B3LYP+D3(BJ) run on delafossite CuGaO2 (R-3m), (11-20) surface, 4.5 Å film finished: E_vac − E_VBM = 5.6 eV
optB88-vdW run on ordered InP₀.₈Sb₀.₂ (I4̄m2, No. 119), (100) slab, 8.5-Å-thick slab finished: electron affinity = 4.1 eV
PET-MAD-S 1.6 (machine-learned potential) run on ordered GaP₀.₄As₀.₄Sb₀.₂ (Cm, No. 8) finished: Voigt–Reuss–Hill shear modulus = 41.71 GPa, Hill-averaged Young's modulus = 103.0 GPa
revPBE run on CuInO2 (P3m1), (11-20) surface, 5.1 Å film finished: E_vac − E_VBM = 4.5 eV
PBEsol run on AlIn₂P₃ (I4̄m2, No. 119), (100) slab, 4.1-Å-thick slab finished: mean nearest-neighbour (NN) spacing = 2.400 Å, distance between the top and bottom atomic planes of the slab = 2.590 Å, shortest nearest-neighbor distance = 2.296 Å
PBEsol run on scheelite-type TcRbO₄, (001) slab, 13.1-Å-thick slab finished: γ_surf = 0.1 J m⁻²
PET-OMat-S (machine-learned potential) run on YCl (R-3m), sheet, 1 layer (remark: doubtful: it includes the strain energy of another functional's geometry) finished: ΔHf = -1.6 eV per atom
PET-MAD-S 1.6 (machine-learned potential) run on LiTi3S6 (P-3m1), neutral Li-on-S antisite (site 3 of 3), 40-atom cell, from the pure elements (remark: doubtful: it includes the strain energy of another functional's geometry) finished: formation energy = 3.9 eV
optB88-vdW run on MoSe₂, neutral selenium antisite on the molybdenum site in a sheet, Se-rich limit, 36-atom supercell (remark: doubtful: it includes the strain energy of another functional's geometry) finished: formation energy = 3.7 eV
LDA run on MoAs₂ (C2/m, No. 12) (remark: doubtful: it includes the strain energy of another functional's geometry) finished: ΔHf = -0.3 eV per atom
PBE+D3(BJ) run on SbSeI (Pnma), S substituting for Se, 1 in 8 finished: lattice parameter a = 8.598 Å, b lattice parameter = 4.104 Å, c-axis length = 10.39 Å, mean dopant-site bond length (CN = 3) = 2.634 Å, relative change in volume per atom = -0.700 %
HSE06@PBE run on MgP₂Mo₂O₁₀ (P1, No. 1) finished: calculated max. energy gap near EF = 2.125 eV, calculated ε(lowest unoccupied) − ε(highest occupied) = 0.914 eV, largest local magnetic moment (spin contribution) = 1.709 μ_B
PBEsol run on ordered Cd₀.₂₅Zn₀.₇₅S₀.₅Se₀.₅ (P3m1, No. 156), neutral cadmium-site vacancy, 32 atoms per supercell, pure elements as reference (remark: doubtful) finished: formation energy = 2.3 eV
r2SCAN run on KCl, (110) film, about 8 Å thick finished: calculated VBM–CBM gap = 5.0 eV
HSEsol run on CuPt-ordered In2PAs (R3m), (11-20) surface, 8.6 Å film finished: E_vac − E_VBM = 5.5 eV
LDA run on PbSi₂Ge₃ (I4̄m2, No. 119) (remark: doubtful: it includes the strain energy of another functional's geometry) finished: ΔHf = 0.2 eV per atom